First-principles data

* TiGeO4 [Cmmm]: PET-OMAD-S (machine-learned potential) average volume per atom 9.9 Å^3/atom
* tetragonal Ti4PtZn [P4/mmm]: vdW-DF3-opt2 average volume per atom 15.8 Å^3/atom
* orthorhombic LiNO2 [Imm2]: revPBE0 average volume per atom 10.8 Å^3/atom
* BiTeF [P63mc], -2% biaxial strain in the (0001) plane: r²SCAN average volume per atom 27.5 Å^3/atom
* monoclinic MgOF [C2/m]: HSE06 average volume per atom 9.9 Å^3/atom
* tetragonal ordered Mg0.8Zn0.2Se [I4/m]: r²SCAN+D3(BJ) average volume per atom 19.8 Å^3/atom
* monoclinic VNbAs2P2 [Cm]: PET-OMAD-S (machine-learned potential) average volume per atom 15.6 Å^3/atom
* CoIrGe2 [Pmn21], -2% uniaxial strain along [010]: r²SCAN average volume per atom 14.5 Å^3/atom
* Ba6ZrSe5S3 [Fmm2]: vdW-DF3-opt1 average volume per atom 34.5 Å^3/atom
* trigonal MgZrTeO6 [P312], +1% (11-20) biaxial strain: HSE06 average volume per atom 12.2 Å^3/atom
* orthorhombic In3ScAl2Sb6 [Pmm2]: HSE06 average volume per atom 33.2 Å^3/atom
* monoclinic YWN3 [P2_1/m]: r²SCAN average volume per atom 15.6 Å^3/atom
* tetragonal MnCo2Ga3 [P4/mmm], -1.2% (110) biaxial strain: r²SCAN+rVV10 average volume per atom 12.0 Å^3/atom
* tetragonal NaMgBN2 [I-4m2]: r²SCAN average volume per atom 14.7 Å^3/atom
* cubic manganese aluminum (MnAl) [Pm-3m]: MACE-MPA-0 (machine-learned potential) average volume per atom 13.1 Å^3/atom
* monoclinic Sn6S5Te [C2/m]: SevenNet-0 (machine-learned potential) average volume per atom 26.7 Å^3/atom